{"formula": "NiZrB4", "sg": "Cmmm, orthorhombic", "xc": "r2SCAN meta-GGA", "atomic volume [Å³ per atom]": 8.9}
{"formula": "BeSrO2", "sg": "C2/c, monoclinic", "case": "spin polarisation off", "xc": "r2SCAN meta-GGA", "compression modulus [GPa]": 119}